DFT results

| formula | system | theory | remark | result |
|---|---|---|---|---|
| bare copper(111) | bis(2,4-dimethylpentadienyl)ruthenium adsorbed on a full inhibitor layer of aniline (bound by aniline → C6H6N* + ½ H2; 5.4 per nm²), less one molecule per cell,, slab cell with a surface area of 1.48 nm² | transition-state theory on optB88-vdW//r2SCAN+rVV10 | not checked against measurements; with estimated vibrations | log10 k_des (k_des in s⁻¹) for desorption of the intact molecule at 150 °C 11.2; log10 k_des (k_des in s⁻¹) for desorption of the intact molecule at 250 °C 12.7 |
| bare (100) face of TiN | Mo(CO)6 adsorbed on a full inhibitor layer of 1-octanethiol (bound by OctSH → C8H17S* + ½ H2; 5.6 per nm²), less one molecule per cell,, slab cell with a surface area of 1.78 nm² | transition-state theory on optB88-vdW//r2SCAN+rVV10 | not checked against measurements; its electronic state is in doubt; the reference layer relaxed to a lower form; with estimated vibrations | log10 k_des (k_des in s⁻¹) for desorption of the intact molecule at 150 °C 10.0; log10 k_des (k_des in s⁻¹) for desorption of the intact molecule at 250 °C 11.3; log10 k_des (k_des in s⁻¹) for desorption of the intact molecule at 350 °C 12.1 |